Computed values

When MgZr₂Au₃ in No. 123 is calculated with r²SCAN, the net spin moment is 0.0 μ_B/atom.
When GdInI₆ in No. 5 is calculated with r2SCAN+rVV10, the Gd 5d electron count per atom (filled states) is 1.8, the Gd 4f electron count per atom (filled states) is 7.1, the occupied Gd 4f band centre relative to the VBM is -4.60 eV, the In 5s electron count per atom (filled states) is 1.0, the occupied In 5s band centre relative to the VBM is -5.51 eV and the In 5p electron count per atom (filled states) is 1.7.
We ran r²SCAN on Ta2NbAl in P4/mmm and found that its Ta 5d electron count per atom (filled states) is 4.0, its occupied Ta 5d band centre relative to E_F is -2.13 eV, its Nb 4d electron count per atom (filled states) is 4.4, its occupied Nb 4d band centre relative to E_F is -2.01 eV, its Al 3p electron count per atom (filled states) is 2.4 and its occupied Al 3p band centre relative to E_F is -2.89 eV.
We ran r²SCAN on MgMnMo₂N₄ in No. 13 and found that its nearest-neighbour Mo–N distance is 2.11 Å, its nearest-neighbour Mn–N distance is 2.15 Å and its nearest-neighbour Mg–N distance is 2.18 Å.
We ran HSE on Sr3Te2Se in Immm and found that its computed smallest direct gap is 3.07 eV, its computed band gap including spin-orbit coupling is 2.26 eV and its computed lowest direct bandgap including spin-orbit interaction is 2.86 eV.
When TiVPt2 in P4/mmm is calculated with r²SCAN, the Pugh ratio (K/G) is 1.87, the longitudinal wave speed c_L is 5.20 km s⁻¹, the sound velocity v_T (shear mode) is 2.91 km s⁻¹, the average elastic wave velocity v_m is 3.24 km s⁻¹, the Debye temp. is 392 K and the glass limit of κ_lat is 1.0 W m-1 K-1.
When PdAuZn₅ in No. 123 is calculated with r²SCAN, the reflectivity (450 nm) is 66 %, the reflectivity (550 nm) is 76 %, the reflectivity (633 nm) is 78 % and the reflectivity (650 nm) is 79 %.
When HfRhCu₂ in No. 139 is calculated with r²SCAN, the resistivity–mean free path product along the worst axis is 20.3 ×10⁻¹⁶ Ω m².